DFT results

otherwise clean Si(001)-2×1, with its top layer of Ge, reaction BCl* → B* + Cl* (decomposition of an adsorbed fragment; the group's Cl moves to a surface Ge atom that is two bonds from its site) bridging the two atoms of one dimer (Ge and Ge), 2.36 nm² cell by HSE06-D3(BJ)//r2SCAN+rVV10 (remark: its k-points omit Γ, so the gap may be too wide; the reference surface isn't in its lowest form) -> computed gap of the thin slab with its surface states (before the step) 1.06 eV, highest occupied level of the slab (before the step, relative to vacuum) -5.26 eV, lowest unoccupied level of the slab (before the step, relative to vacuum) -4.21 eV, computed gap of the thin slab with its surface states (at the transition state) 1.27 eV
Al(N(CH3)2)2(Me-amd) adsorbed on Al/Cu-terminated θ-CuAl2(101), Me-amd: N,N'-dimethylacetamidinate by r2SCAN+rVV10//rev-vdW-DF2 (remark: the same calculation in rev-vdW-DF2 missed its lab check) -> adsorption energy (negative if bound) -2.54 eV, formation energy (against Al(s), CH4(g), NH3(g) and H2(g)) 5.22 eV
one excess W atom in hydrogenated a-Si with 10% H, for q = 0, averaged over cells with only the lowest-energy site of each counted by DD-PBE0 on r2SCAN geometries (remark: not checked against measurements; a learned potential made the glass) -> solution energy (against a free W atom) -7.97 eV
hexagonal Os (#194), N–vacancy complex, N coordinated by 3 Os by r²SCAN (remark: rough, from a coarse k-mesh) -> relaxation volume 0.0 Å³
trigonal Nb2N (#162), Mn impurity, rich limits from the elemental reference phases or the onset of spontaneous vacancy formation, neglecting secondary compound phases by PBEsol on r2SCAN geometries (remark: the same calculation in r2SCAN missed its lab check) -> equilibrium activation energy of diffusion by Nb vacancies, from its most stable site (Nb-rich) 5.53 eV, equilibrium activation energy of diffusion by Nb vacancies, from its most stable site (N-rich) 3.92 eV
dissociation of adsorbed C2H4 into 2 adsorbed CH2 on the Al-terminated Ni2Al3(10-11) surface by optB88-vdW//rev-vdW-DF2 (remark: not checked against measurements) -> reaction energy (each species adsorbed separately) -0.29 eV
defect complex of an oxygen vacancy and an added chlorine atom near the a-HfO2/a-SiO2 heterointerface, 2.7 Å from interface 1 on the amorphous HfO2 side by r²SCAN (remark: one site in one model; the glass itself may hold the carrier; the same calculation in HSE06 missed its lab check) -> transition level above valence band of amorphous HfO2 (+1/0) 3.68 eV, transition level above valence band of amorphous HfO2 (0/-1) 4.06 eV, transition level above valence band of amorphous HfO2 (-1/-3) 4.23 eV
wurtzite GaN (P63mc), Sc on Ga's site next to a vacancy of Ga, in its lowest form at each charge by DD-r2SCAN (remark: not checked against measurements) -> relaxation volume (charge -1, Fermi level at the valence band top) 8.2 Å³, relaxation volume (charge -1, Fermi level at the conduction band bottom) 2.1 Å³, slope of the formation energy with tensile biaxial strain in the (001) plane (charge -1, Fermi level at the valence band top) -205 meV/%, slope of the formation energy with tensile strain under uniaxial stress along [100] (charge -1, Fermi level at the valence band top, minimum over orientations) -70 meV/%, slope of the formation energy with tensile strain under uniaxial stress along [100] (charge -1, Fermi level at the valence band top, maximum over orientations) -67 meV/%
orthorhombic NiSi (#62), Cd impurity, rich limits from the elemental reference phases or the onset of spontaneous vacancy formation, neglecting secondary compound phases by r²SCAN (remark: not checked against measurements) -> equilibrium activation energy of diffusion as an interstitial, from its most stable site (Ni-rich) 5.11 eV, equilibrium activation energy of diffusion as an interstitial, from its most stable site (Si-rich) 4.16 eV
cubic InAl3P4 (#215), substitutional Ce impurity at the Al site (CeAl), atomically ordered alloy by r²SCAN -> Bader charge of the Ce atom (defect charge +1) 1.74 e, Bader charge of the Ce atom (defect charge 0) 1.68 e
S substituted for one N atom 4.8 Å below the N-terminated ε-TaN(10-11) surface by rev-vdW-DF2 -> height of S above the clean surface's top atoms -4.78 Å, displacement of S from the lattice site 0.10 Å, distance from S to the nearest Ta 2.23 Å, Bader charge of S -1.21 e, largest displacement of a host atom 0.27 Å
protolytic elimination of HF from SiF3NH2 + NH3 to form SiF2(NH2)2 in the gas phase by r2SCAN-D4//ωB97X-D3(BJ) -> reaction enthalpy at 298 K 76.0 kJ/mol
cubic Ni3Al (#221), He bound to the Al vacancy by PBEsol on rescaled r2SCAN geometries (remark: not checked against measurements; run without spin, though r2SCAN would give the crystal moments) -> log10 of the vacancies per host atom needed to trap half of the He (100 °C) -34.5, log10 of the vacancies per host atom needed to trap half of the He (400 °C) -19.1, log10 of the vacancies per host atom needed to trap half of the He (800 °C) -12.0
solid Ba(C11H21N2)2 (C11H21N2 has SMILES CC(=CC(C)=NC(C)C)[N-]C(C)C), hypothetical C2/c molecular crystal with 2 formula units in the primitive cell, packing taken from the Sr analog by r2SCAN+rVV10//rev-vdW-DF2 (remark: the same calculation in rev-vdW-DF2 missed its lab check on differences between like compounds; melting and decomposition are ignored; a very soft mode may overstate the entropy and pressure) -> log10 of the vapor pressure in Pa (25 °C) -6.8, log10 of the vapor pressure in Pa (125 °C) -0.1, log10 of the vapor pressure in Pa (175 °C) 2.1, log10 of the vapor pressure in Pa (225 °C) 3.8, sublimation temperature at a vapor pressure of 1 Torr 449 K
a-In–Ga–Zn–O with cation ratio In:Ga:Zn = 3:1:1, In atom (bonded to 6 O; 3.45 Å from the defect) at an O vacancy (charge +2; the missing O was bonded to 1 In and 2 Ga; nearest metals Ga at 2.1 Å, Ga at 2.2 Å, In at 2.8 Å, In at 3.4 Å and In at 3.5 Å) by LAK on r2SCAN geometries (remark: such values missed their lab check, which had only other elements; a learned potential made the glass) -> quadrupole coupling C_Q of ¹¹⁵In 163 MHz
a-In–Ga–Zn–O with cation ratio In:Ga:Zn = 2:3:1, Ga atom (neighbours O at 1.82, 1.82, 1.82 and 1.91 Å; nearest metal Zn at 3.04 Å; 2.25 Å from the defect) at an O vacancy (charge +2; the missing O was bonded to 2 In, 1 Ga and 1 Zn; nearest metals In at 2.1 Å, Ga at 2.2 Å, In at 2.3 Å, Zn at 2.6 Å and In at 3.2 Å) by r²SCAN (remark: such values missed their lab check; a learned potential made the glass; the sign means little, as η is near 1) -> quadrupole coupling C_Q of ⁷¹Ga 22.9 MHz, field-gradient asymmetry η 0.95